1. La6AlInC2 [Fm-3m]: LDA (remark: doubtful: the cell and its end members may not have kept one structure) excess enthalpy over a mechanical mixture of Pm-3m La3AlC and Pm-3m La3InC 0.256 meV/atom